r2SCAN run on RbTaO4H2 (No. 31) finished: density = 5.65 g/cm³, energy above competing phases = 10 meV/atom, cohesive energy = 5.26 eV/atom
r2SCAN run on Ni3CdInS2 (R-3m) finished: volume = 16.1 Å³/atom
r2SCAN run on Y2CF2 (No. 166), temperature: 600, doping: 20 finished: conductivity mass with 10²⁰ electrons per cm³ at 600 K = 0.61 mₑ, complexity factor with 10²⁰ electrons per cm³ at 600 K = 4.6, peak power factor with electrons at 600 K for 10 fs along the best axis = 63.8 μW/(cm K²), conductivity mass with 10²⁰ holes per cm³ at 600 K = 2.97 mₑ, complexity factor with 10²⁰ holes per cm³ at 600 K = 3.6, peak power factor with holes at 600 K for 10 fs along the best axis = 87.6 μW/(cm K²)
HSE06 with spin-orbit coupling run on AuNaTe (No. 63) finished: calculated band gap = 1.93 eV
a calculation of effective masses (r2SCAN on HSE06's structure, without spin-orbit coupling) run on InNaRb2O3 (No. 67) finished: mean hole mass in r2SCAN = 4.63 mₑ, density-of-states mass of the electrons = 0.35 mₑ, electron mass in the lightest direction = 0.34 mₑ, electron mass in the heaviest direction = 0.37 mₑ, electrons' distance to the next band at their edge = 2.86 eV, density-of-states mass of the holes = 6.53 mₑ
HSE06 run on Cd2CaBr6 (No. 162) finished: calculated least direct gap = 4.33 eV
HSE06 run on LiCsS (No. 129) finished: calculated least direct gap = 3.45 eV
r2SCAN+rVV10 run on CsF3 (R-3m) finished: magnetic moment = 0.00 μB/atom
r2SCAN run on K2TeS2 (Cmc21) finished: electronic permittivity = 5.72
r2SCAN run on AlO(OH) (Pmn21) finished: magnetic moment = 0.00 μB/atom
DD-r2SCANH with spin-orbit coupling run on CsB3O5 (No. 76) finished: calculated band gap = 8.83 eV [observed: CsB3O5 (P212121): optical gap = 7.42 eV (absorption edge)]
r2SCAN+rVV10, averaged at 300 K run on HfNiS2Br2 (No. 166) finished: mean hole mass = 1.69 mₑ
r2SCAN run on Zr2TlN (P63/mmc) finished: resistivity at 300 K = 43.5 μΩ cm
r2SCAN+rVV10 run on SnIn4 (No. 166) finished: magnetic moment = 0.00 μB/atom
Boltzmann equation in r2SCAN run on ZnBa2TeO6 (No. 12), temperature: 300 finished: mean lattice thermal conductivity at 300 K by the Boltzmann equation in r2SCAN = 1.30 W/(m K)
r2SCAN run on Rh3MgB4 (No. 176) finished: magnetic moment = 0.00 μB/atom
r2SCAN run on BiAgO3 (No. 167) finished: width of the hyperbolic range of photon energy = 0.00 eV, chroma C* = 29, lightness L* = 70, redness a* = 0.00, yellowness b* = 29, share of sunlight that a flat surface absorbs = 64 %
r2SCAN, of the electrons alone, at long wavelengths run on RbBr5 (No. 194) finished: birefringence = 2.240, refractive index = 2.530
HSE06 run on Mg6SbPN2 (No. 123) finished: calculated least direct gap = 1.93 eV, calculated band gap with spin-orbit coupling = 1.75 eV
r2SCAN+rVV10, for the best-conducting or the mean polarisation run on Sc4RbSe5 (No. 187) (remark: above a zero of ε1 at 0.35 eV that is too damped to count) finished: energy of the lowest plasmon for the best-conducting or the mean polarisation = 1.87 eV
r2SCAN run on LiAsO3 (No. 62) finished: formation energy = -1.56 eV/atom
HSE06 run on MgTeSe (P213) finished: calculated band gap = 2.13 eV
r2SCAN run on Hg2MgLi (No. 123) finished: resistivity at 300 K = 8.5 μΩ cm
r2SCAN run on SrBi7 (Pm-3m) finished: volume = 35.8 Å³/atom
r2SCAN, of the electrons alone, at long wavelengths run on Nb8Li3Na5O24 (No. 146) finished: refractive index = 2.181, birefringence = 0.079
r2SCAN+rVV10 run on GaBF4 (No. 121) finished: density = 2.92 g/cm³, energy above competing phases = 40 meV/atom, cohesive energy = 4.77 eV/atom
a fit to the RPA's screening (on r2SCAN's bands) run on Rb2SeCl6 (No. 225) finished: inverse range of the screening = 1.25 Å⁻¹
r2SCAN run on Mo2Cs2O7 (No. 15) finished: magnetic moment = 0.00 μB/atom
r2SCAN+D4 run on PNCl2 (No. 36) finished: formation energy = -0.76 eV/atom [observed: P3N3Cl6 (Pnma): formation enthalpy = -194.1 kcal/mol (298 K)]
r2SCAN run on ReTe2 (No. 216) finished: electronic permittivity = 19.30
r2SCAN+rVV10 run on Pb3CN2S2 (No. 12) finished: static dielectric constant = 66.3
r2SCAN+rVV10 run on MoO3 (Ima2) finished: formation energy = -2.07 eV/atom [observed: MoO3 (orthorhombic MoO3 type, Pnma): formation enthalpy = -180.3 kcal/mol (298 K)]